Computed values

HSE run on β-silicon nitride (space group P6_3/m), Mg atom occupying a Si lattice site next to interstitial H, charge 0, spin 1/2, about Cs symmetry, nucleus: N with 3 Si at 1.74 to 1.77 Å, 2.83 Å from the atom with the most spin, mean of 2 alike finished: ¹⁴N Fermi contact hyperfine constant = 6.37 MHz, dipolar hyperfine coupling T of ¹⁴N (A∥ = A_iso + 2T) = 5.12 MHz, quadrupolar coupling constant C_Q for nitrogen-14 = -1.45 MHz, asymmetry parameter η = 0.04, atomic spin population (Voronoi partitioning) = 0.089 electrons, s-orbital spin population in the atom's PAW sphere = 0.003 electrons